rev-vdW-DF2 gives the dissociation of BOC(CH<sub>3</sub>)(CHC(CH<sub>3</sub>)(O))* into acac* and B* on Rh(100) (acac: acetylacetonate) (remark: this method missed its lab check) a forward barrier E<sub>a</sub>,fwd, referenced to the adsorbed reactant of 1.14 eV.

rev-vdW-DF2 gives the reaction Zn(C2H5)2* → Zn(C2H5)* + C2H5* on Ir(111) precovered with 1.9 hfac per nm² (1.61 nm² cell, hfac: hexafluoroacetylacetonate) (remark: this method missed its lab check on clean surfaces' barriers; further bonds break past the saddle) a forward barrier E<sub>a</sub>,fwd, referenced to the adsorbed reactant of 0.00 eV and an E<sub>a</sub>,app (from the gas-phase reactant) of -1.80 eV.

RPBE//rev-vdW-DF2 gives the surface reaction CH<sub>3</sub>CH<sub>2</sub>OH_ads → CH<sub>3</sub>CH<sub>2</sub>O_ads + H_ads on Ru(0001) with 9.8 × 10¹⁴ cm⁻² of preadsorbed O (lateral cell area: 1.02 nm²) a forward barrier E<sub>a</sub>,fwd, referenced to the adsorbed reactant of 1.25 eV, a reverse activation barrier from the separately adsorbed products of 0.68 eV and a ΔΔE_TS (covered − clean, each vs. gas phase) of 0.20 eV.

r²SCAN+rVV10//rev-vdW-DF2 gives AlH<sub>3</sub>(N(CH<sub>3</sub>)<sub>3</sub>)* → AlH<sub>2</sub>(N(CH<sub>3</sub>)<sub>3</sub>)* + H* on Mo(110) precovered with 8.0 Cl per nm² (lateral cell area: 1.12 nm²) (remark: the same calculation in rev-vdW-DF2 missed its lab check on clean surfaces' barriers; the layer rearranges into a higher form than its reference, and a lower one may exist; it may split as it lands; the barrier may be too high, as the path starts above the reactants' lowest state; the saddle has no imaginary mode on a rigid slab) a forward barrier E<sub>a</sub>,fwd, referenced to the adsorbed reactant of 0.40 eV.